First-principles data

When TlCaVO₄ (space group No. 62) is calculated with r²SCAN, the enthalpy of formation is -2.54 eV atom⁻¹.

We ran r2SCAN+rVV10 on Ta₇W (space group No. 200) and found that its enthalpy of formation is 0.03 eV atom⁻¹.

We ran GGA-PBEsol on CsCr₆Te₈ (space group No. 147) and found that its enthalpy of formation is -0.16 eV atom⁻¹.

When CoGa5(BO3)6 (space group P321) is calculated with r²SCAN, the enthalpy of formation is -2.27 eV atom⁻¹.

We ran r2SCAN+rVV10 on MoGa6Al7Sb6As7P (space group R3) and found that its enthalpy of formation is -0.25 eV atom⁻¹.

We ran r²SCAN on Na₂Cd₃SnO₆ (space group No. 12) and found that its enthalpy of formation is -1.57 eV atom⁻¹.

When CaPrAlO4 (space group I4mm) is calculated with r²SCAN, the enthalpy of formation is -3.46 eV atom⁻¹.

In the lab, CaO2 (CaC2 type, I4/mmm) shows a formation enthalpy of -157.5 kcal/mol (298 K). We ran r²SCAN on CaO₂ (space group No. 15) (spin-paired calculation) and found that its enthalpy of formation is -2.16 eV atom⁻¹.

We ran r²SCAN on NdNi₄B (space group No. 74) and found that its enthalpy of formation is -0.40 eV atom⁻¹.

We ran r2SCAN+rVV10 on ordered Sn₀.₁₂₅Ge₀.₇₅Si₀.₁₂₅ (space group No. 121) and found that its enthalpy of formation is 0.03 eV atom⁻¹.

When Rb₂SrB₃CN₂ (space group No. 5) is calculated with r2SCAN+rVV10, the enthalpy of formation is -0.72 eV atom⁻¹.

When Ag₂CuNbTe₄ (space group No. 111) is calculated with r²SCAN, the enthalpy of formation is -0.33 eV atom⁻¹.

We ran LAK on pseudocubic Si₃P₄ (space group No. 215) and found that its enthalpy of formation is -0.12 eV atom⁻¹.

When Ta17Se3S4 (space group P4/nmm) is calculated with r2SCAN+rVV10, the enthalpy of formation is -0.55 eV atom⁻¹.

We ran r2SCAN+rVV10 on Cs₂Mo₆Se₃S₃ (space group No. 147) and found that its enthalpy of formation is -0.91 eV atom⁻¹.

When Mg3Mn2(CN2)5 (space group C2/m) is calculated with r2SCAN+rVV10, the enthalpy of formation is -0.61 eV atom⁻¹.